Experiment gives bulk MgTe (β, wurtzite, P63mc) a band gap of 3.49 eV (direct). The (11-20) surface of wurtzite MgTe (P63mc) (13.7 Å film) was studied in r2SCAN+rVV10, where its calculated smallest direct gap equals 3.227 eV.
A N<sub>S</sub> center (site 3 of 3) in monoclinic Al<sub>2</sub>S<sub>3</sub> (Cc, #9) (1/18 substitution) was studied in r2SCAN meta-GGA, where its net spin moment of the cell equals 1 μB and its largest spin moment on one atom equals 0.565 μB.
Within HSE06 hybrid DFT, a La<sub>Sr</sub> center in cubic Sr (Fm-3m, #225) (12.5% La substitution) (remark: doubtful: the moment doesn't fit the electron count, so bands are partly filled on this k-mesh) is found to have a calculated gap between filled and empty levels of 0.000 eV, a net spin moment of the cell of 1.5 μB and a largest spin moment on one atom of 0.698 μB.
the (100) tetragonal YRu<sub>2</sub>Si<sub>2</sub> surface (I4/mmm, #139) (thickness t = 6.2 Å) was studied in DFT (PBE) (remark: doubtful: it includes the strain energy of another functional's geometry), where its surface energy equals 2.2 J/m².